DFT results

| formula | symmetry | case | theory | remark | result |
|---|---|---|---|---|---|
| clean (-111)-oriented monoclinic HfO₂ surface | - | Cl atom (bonded to Si, and to Hf of the surface) of intact adsorbed SiMe3Cl, adsorption density 0.76 nm⁻² | PBEsol ΔSCF on r2SCAN+rVV10 geometries | its lab check passed, but had no case like this; at best metastable, as a reacted form is lower | Cl 2p3/2 BE (vs. E_vac of the adsorbate-free surface, one-point calibration to experiment) 205.36 eV |
| clean Pt(111) | - | tetrakis(dimethylamido)hafnium adsorbed on a full inhibitor layer of trimethoxy(propyl)silane (bound by Si(nPr)(OMe)3 → SiC6H15O3* + ½ H2; 1.8 per nm²), less one molecule per cell,, slab cell with a surface area of 1.67 nm² | transition-state theory on optB88-vdW//r2SCAN+rVV10 | not checked against measurements; with estimated vibrations | activation energy for molecular desorption from the Arrhenius equation at 250 °C 3.11 eV; log10 of the molecular desorption rate constant in s⁻¹ at 150 °C -14.1; log10 of the molecular desorption rate constant in s⁻¹ at 250 °C -7.0; log10 of the molecular desorption rate constant in s⁻¹ at 350 °C -2.2 |
| w-GaN with Zn at 6.25% of the metal sites and charge-balancing vacancies at 2.08% of the N sites | - | stress-free, one Ga₄₅Zn₃N₄₇ SQS, homogeneous ferroelectric reversal along the path through the layered-hexagonal nonpolar reference | r2SCAN meta-GGA | not checked against measurements | energy barrier to polarisation reversal, ΔEb 448.4 meV per formula unit; total energy change on polarization reversal with the dopant configuration frozen 10.8 meV per formula unit |
| MoSi₂ | #139 | substrate-free layer, 0.78 nm thick, parallel to the (001) plane, 6 atomic layers thick, terminated on each side by Si 1.29 Å above the next Mo plane before relaxation, ordered top-side O adsorption at 9.7×10¹⁴ atoms/cm², [010] transport at 300 K | r2SCAN meta-GGA | not checked against measurements; partly reconstructed from the ideal cut | width-normalized ballistic conductance at ΔEF = -0.2 eV 4.24 G₀/nm; width-normalized ballistic conductance at ΔEF = -0.1 eV 3.55 G₀/nm; width-normalized ballistic conductance at ΔEF = +0.1 eV 3.09 G₀/nm; width-normalized ballistic conductance at ΔEF = +0.2 eV 3.93 G₀/nm |
| gas-phase dissociative ionization e⁻ + IrCp(C2H4)(CO) → Ir(C2H4)(CO) + Cp⁺ + 2 e⁻ | - | - | ωB97M-V//ωB97X-D3(BJ) | not checked against measurements | thermochemical threshold at 0 K 12.40 eV |
| gaseous InH3(PMe3)⁻ | - | doublet, in loosely held pieces, anion of: trihydrido(trimethylphosphine)indium | ωB97X-D3(BJ) | the ion is at best metastable | stockholder (Hirshfeld) charge on In -0.22 e; unpaired spin population on indium from Hirshfeld analysis 0.81 |
| clean Rh(111) | - | C atom (bonded to O and 2 C, and to Rh of the surface; C-O 1.36 Å, C-C 1.47 to 1.51 Å, C-surface Rh 2.16 Å) of intact adsorbed acetylacetone (enol), adsorption density 1.01 nm⁻² | PBEsol ΔSCF on r2SCAN+rVV10 geometries | not checked against measurements | core-level C 1s binding-energy shift (relative to C bonded to O and 2 C in gaseous Hacac, 1.25, 1.43 and 1.50 Å from its heavy neighbours, after adding the adsorbate-free surface's work function) -2.24 eV |
| Al-substituted rutile TiO₂ (8-f.u. supercell, 2 Al_Ti, 1 oxygen vacancy) | - | epitaxial (110) film at a biaxial strain of 0%, most stable of the arrangements tested, Cm phase, in the ideal rutile frame with a ≤ b | r2SCAN+rVV10 | not checked against measurements; undoped rutile TiO2 comes out much too soft; includes local shifts around the defects | avg. Ti polar shift ∥ a 0.038 Å; avg. Ti polar shift ∥ b 0.038 Å; site-averaged Ti polar displacement δc 0.042 Å; ionic polarization calculated from formal charges 12.4 μC cm⁻² |
| SiCl₂F₂* → SiClF₂* + Cl* on Ru/Si-terminated RuSi(110) with the CsCl structure | - | - | harmonic transition-state theory on rev-vdW-DF2 | this method missed its lab check on barriers | log10 of the forward rate constant in s⁻¹ at 200 °C 5.2; log10 of the forward rate constant in s⁻¹ at 300 °C 6.3; log10 of the forward rate constant in s⁻¹ at 400 °C 7.1; log10 of the reverse reaction rate per site in s⁻¹ at unit coverages and 300 °C -2.0; log10 of the reactive sticking coefficient at 300 °C -7.2 |
| wurtzite ZnO(0001) with a bridging hydroxyl coverage of 5.6 OH/nm² | - | reaction O-H* + O-GaEt2* → (O)2GaEt* + C2H6 (later ligand exchange; following O-H* + GaEt3 → O-GaEt2* + C2H6; the grafted Ga is bonded to one O and one OH of the surface), lateral cell area of 1.08 nm² | HSE06-D3(BJ)//r2SCAN+rVV10 | not checked against measurements; may be largely strain; the polar slab has an unscreened field | E_rxn to fully separated products 0.91 eV; ΔE(ads. products), pre-desorption reaction energy 0.55 eV; product desorption energy 0.36 eV |
| gas-phase protolysis Ir(MeCp)(cod) + HI → Ir(cod)I + MeCpH | - | MeCpH: 1-methylcyclopentadiene, cod: 1,5-cyclooctadiene | PW6B95-D3(BJ)//ωB97X-D3(BJ) | the same calculation in ωB97M-V missed its lab check on activation energies; the saddle lies below the separated products | activation enthalpy at 298 K relative to the separated reactants on the singlet surface 53.6 kJ/mol |
| the aqueous cleavage of the Si-O bond of SiF3-OSi(NH2)3 (a cluster model of silicon oxynitride) by water | - | 3 further explicit waters, in pure water, associative path | LC-ωPBE-D3(BJ)/SMD//B3LYP-D4 | this method missed its lab check | complexation free energy at 25 °C (reactant complex minus separated reactants) 20.2 kJ/mol; Gibbs free energy change at 25 °C from the separated reactants to transition state 1 (Si-O bond-forming step) 22.7 kJ/mol; ΔG(INT1, adduct) at 25 °C relative to separated reactants 4.1 kJ/mol; free energy of the second transition state (2 hydrogen transfers) with respect to the isolated reactants at 25 °C 6.8 kJ/mol; G_rel of intermediate 2 (adduct, 25 °C, reference: reactants at infinite separation) -34.6 kJ/mol; ΔG‡ for H transfer via TS3 measured from the separated reactants at 25 °C 20.6 kJ/mol |